DFT results

r²SCAN gives a neutral Pt-site vacancy (5-fold site) in Ge4Pt3RuSr2 (space group P-4m2, tetragonal) (calculated in a cell of 30 atoms) a mean density of states in a window of roughly ±0.4 eV centred on E_F of 0.388 states/eV per atom.

r²SCAN gives CaMnFeSi2 (space group I-4m2) a mean density of states in a window of roughly ±0.4 eV centred on E_F of 0.470 states/eV per atom, a spin polarization ratio near the Fermi energy of -14.92 % and a max. atomic spin moment m_s of 2.713 μ_B.

HSE06+D3 predicts that BiS8Sb3 (space group Cm, monoclinic) has a Bi–neighbour distance averaged over the 5 closest atoms of 2.754 Å and a Sb–neighbour distance averaged over the 5 closest atoms of 2.685 Å.

HSE06 gives BaSr (space group I41/amd) a mean density of states in a window of roughly ±0.2 eV centred on E_F of 0.880 states/eV per atom.

PBEsol gives BaMgO8Ru2 (space group I-4, tetragonal) (remark: doubtful: the cell and its end members may not have kept one structure) an enthalpy of mixing ΔH_mix from the I41/a end members BaRuO4 and MgRuO4 of 90.30 meV atom⁻¹.

HSEsol predicts that the (10-10) surface of Ga3Al2SbN3As3 (space group P31m) (15.4 Å film) (remark: doubtful: the cells may differ in a second way, such as a distortion that only some of them made, so their differences needn't come from the stated change) has a theoretical E_g of 0.64 eV.

mBEEF predicts that lead(IV) sulfide (space group Pa-3, cubic) (remark: doubtful: it includes the strain energy of another functional's geometry) has an E_form of -0.33 eV/atom.

DSH gives a neutral N interstitial in CaGa2SiN4 (space group I-42m) (32-atom cell) a theoretical widest band gap in the vicinity of the Fermi level of 2.888 eV, a theoretical E_LUMO − E_HOMO of 2.888 eV, a net spin magnetization integrated over the cell of 1 μ_B and a max. atomic spin moment m_s of 0.370 μ_B.